DFT results

At the rev-vdW-DF2 level, subsurface interstitial N under the Al/Ni-terminated NiAl(110) surface (the most weakly bound atom of an adsorbed layer of 10.0 N atoms/nm² (7 per cell), with the others left on the surface, most stable site up to 2.15 Å deep) (remark: the layer reconstructs the surface, and other reconstructions may be lower) shows a signed vertical distance of N above the clean slab's top atoms of -1.47 Å, a shortest N–Ni distance of 1.89 Å, a shortest N–Al distance of 1.94 Å, a distance between N and its nearest N neighbour in the adsorbed layer of 2.86 Å and a partial charge on N from Bader analysis of -1.92 e.

According to rev-vdW-DF2, the N adatom on the Si-terminated ZrSi₂(021) surface (axes c < a < b, the most weakly bound atom of an adsorbed layer of 9.8 N atoms/nm² (6 per cell), with the others left on the surface, most stable site) (remark: the layer reconstructs the surface, and other reconstructions may be lower) has a signed vertical distance of N above the clean slab's top atoms of -0.31 Å, a shortest N–Si distance of 1.70 Å, a shortest N–Zr distance of 2.18 Å, a distance between N and its nearest N neighbour in the adsorbed layer of 2.89 Å and a partial charge on N from Bader analysis of -2.01 e.

According to rev-vdW-DF2, the transition state for N diffusion into Al-terminated Al₃Ti(110) (the most weakly bound atom of an adsorbed layer of 10.0 N atoms/nm² (7 per cell), with the others left on the surface, between its most stable site on the surface and that up to 2.15 Å deep) (remark: the layer reconstructs the surface, and other reconstructions may be lower; the highest saddle may be that of a move along the surface; the saddle leads to a state with a displaced host atom) has a signed vertical distance of N above the clean slab's top atoms of 0.28 Å, a shortest N–Al distance of 1.77 Å, a shortest N–Ti distance of 2.05 Å, a distance between N and its nearest N neighbour in the adsorbed layer of 3.01 Å and a partial charge on N from Bader analysis of -2.00 e.

According to rev-vdW-DF2, the transition state for diffusion of N into the Al-terminated γ-TiAl(110) surface (indices of the four-atom cell, the most weakly bound atom of an adsorbed layer of 4.4 N atoms/nm² (3 per cell), with the others left on the surface, between its most stable site on the surface and that up to 2.15 Å deep) has a signed vertical distance of N above the clean slab's top atoms of -1.43 Å, a shortest N–Al distance of 1.87 Å, a shortest N–Ti distance of 1.91 Å, a distance between N and its nearest N neighbour in the adsorbed layer of 3.07 Å and a partial charge on N from Bader analysis of -2.01 e.